Computed values

According to PET-OMAD-S (machine-learned potential), 2H-ZnS (-1% equibiaxial strain in (101̄0)) has an energy relative to the unstrained cell of 1.679 meV/atom and a mean in-plane stress, positive in tension of -1.404 GPa.

At the r2SCAN meta-GGA level, rhombohedral ordered In₀.₂₅Ga₀.₇₅N (space group R3m, rhombohedral) ([11̄00]–[112̄0] shear strain: +1.5%) shows an energy relative to the unstrained cell of 0.902 meV/atom and a shear stress of 1.555 GPa.

At the GFN1-xTB (tight binding) level, SiC (space group P3m1) (+3% biaxial strain in the (11-20) plane, other dimensions held) shows an energy relative to the unstrained cell of 30.43 meV/atom and a mean in-plane stress, positive in tension of 13.52 GPa.

According to MACE-MPA-0 (machine-learned potential), tetragonal RhSn₂ (space group I4/mcm, tetragonal) (+2% equibiaxial strain in (001), other strain components zero) has an energy relative to the unstrained cell of 13.00 meV/atom and a mean in-plane stress, positive in tension of 4.863 GPa.

According to PET-OMat-S (machine-learned potential), tetragonal AgIr₇ (space group P4/mmm, tetragonal) (-1.5% equibiaxial strain in (110)) has an energy relative to the unstrained cell of 9.861 meV/atom and a mean in-plane stress, positive in tension of -7.333 GPa.

According to r2SCAN+D3(BJ)-ATM, Rb3CuI2 (space group Immm) (+0.5% biaxial strain in the (001) plane) has an energy relative to the unstrained cell of 0.138 meV/atom and a mean in-plane stress, positive in tension of 0.093 GPa.

At the optB86b-vdW level, monoclinic In₂Si₂O₇ (space group C2/m, monoclinic) (under uniaxial strain of -2.4% in the [010] direction, other dimensions fixed) shows an energy relative to the unstrained cell of 5.116 meV/atom and a uniaxial stress, positive in tension of -5.250 GPa.

According to DFT (PBEsol), orthorhombic ordered Sn₀.₅Ge₀.₅O₂ (space group Cmmm, orthorhombic) (+3% equibiaxial strain in (001)) has an energy relative to the unstrained cell of 17.75 meV/atom and a mean in-plane stress, positive in tension of 8.472 GPa.

According to MACE-MPA-0+D3(BJ) (machine-learned potential), monoclinic GeSe₂O₆ (space group P2₁/c, monoclinic) (-1% equibiaxial strain in (100)) (remark: doubtful: it relaxed to a cell whose proportions differ from the given one's by over 8%) has an energy relative to the unstrained cell of 0.702 meV/atom and a mean in-plane stress, positive in tension of -0.822 GPa.

At the r2SCAN meta-GGA level, Mg2Cd3S5 (space group Imm2) (+2% biaxial strain in the (100) plane, other dimensions held) shows an energy relative to the unstrained cell of 7.956 meV/atom and a mean in-plane stress, positive in tension of 2.523 GPa.

According to r2SCAN meta-GGA, cinnabar HgTe (-2% equibiaxial strain in (112̄0)) has an energy relative to the unstrained cell of 3.261 meV/atom and a mean in-plane stress, positive in tension of -0.850 GPa.

According to optPBE-vdW, tetragonal B₂NAs (space group P4̄m2, tetragonal) (under uniaxial strain of +1.6% in the [001] direction, other dimensions fixed) has an energy relative to the unstrained cell of 3.163 meV/atom and a uniaxial stress, positive in tension of 6.592 GPa.